Relaxed structures from a DFT study of a free-standing (110) film of 3 cation layers cut from monoclinic (P21/c) ZrO2; bare

They can include metastable forms, forms that only their symmetry keeps from distorting, and reference structures, such as a clean host or a free molecule. Many lattices were held, and may come from another functional. Learned potentials proposed many of the starting structures, and made any amorphous part.

A film (12 O and 6 Zr atoms), relaxed in r2SCAN+rVV10:
18
Lattice="5.2913 0 0 -0.8144 7.2829 0 0 0 19.1" pbc="T T F"
O -0.222 5.95 7.008
O 3.869 2.561 7.087
O 2.564 6.308 7.142
Zr 4.497 0.684 7.522
Zr 3.802 4.611 7.747
O 0.982 1.03 8.378
O 1.784 4.23 8.377
Zr 1.097 6.334 8.649
O 3.356 0.682 9.147
Zr 2.149 2.464 9.279
O 4.355 5.929 9.375
O 4.046 3.294 9.597
O 1.595 6.018 10.61
O 1.377 2.804 11.023
Zr 3.407 6.476 11.104
Zr 4.742 3.064 11.43
O 4.319 1.139 11.795
O 4.071 4.848 12.092
